Calculated properties

Within RPBE on rescaled r2SCAN geometries, a free-standing 0.84 nm thick (001) film of nickel silicide NiSi (Pnma, no. 62) (12-atomic-layer slab, Si-terminated on both sides, unrelaxed spacing of 0.59 Å to the subsurface Ni layer, ordered H adlayer of 5.9 atoms/nm² on the top surface) (remark: not checked against measurements) is found to have an adsorption energy per H atom relative to ½ H2 (negative = bound, no ZPE) of -0.40 eV. A free-standing 0.78 nm thick (111) film of RuAl intermetallic (Pm-3m, no. 221) (9 atomic layers, Al-terminated on both sides, ordered H adlayer of 6.5 atoms/nm² on the top surface) was studied in r2SCAN (remark: not checked against measurements), where its adsorption energy per H atom relative to ½ H2 (negative = bound, no ZPE) equals -0.93 eV. Within r2SCAN, a free-standing 1.12 nm thick (110) film of Mo (Im-3m, no. 229) (thickness: 5 atomic layers, adsorbate: H (ordered, top side only), coverage: 7.1 atoms/nm²) (remark: not checked against measurements) is found to have an adsorption energy per H atom relative to ½ H2 (negative = bound, no ZPE) of -0.80 eV. Within PBEsol on rescaled r2SCAN geometries, a free-standing 3.04 nm thick (110) film of NiAl intermetallic (Pm-3m, no. 221) (thickness: 15 atomic layers, adsorbate: H (ordered, top side only), coverage: 8.6 atoms/nm²) (remark: not checked against measurements) is found to have an adsorption energy per H atom relative to ½ H2 (negative = bound, no ZPE) of -0.51 eV. Within RPBE on rescaled r2SCAN geometries, a free-standing 0.68 nm thick (110) film of molybdenum silicide MoSi2 (I4/mmm, no. 139) (thickness: 3 atomic layers, adsorbate: H (ordered, top side only), coverage: 5.6 atoms/nm²) (remark: not checked against measurements) is found to have an adsorption energy per H atom relative to ½ H2 (negative = bound, no ZPE) of 0.02 eV. Within r2SCAN, a free-standing 3.07 nm thick (111) film of Al3Sc intermetallic (Pm-3m, no. 221) (thickness: 13 atomic layers, adsorbate: H (ordered, top side only), coverage: 3.5 atoms/nm²) (remark: not checked against measurements) is found to have an adsorption energy per H atom relative to ½ H2 (negative = bound, no ZPE) of -0.43 eV.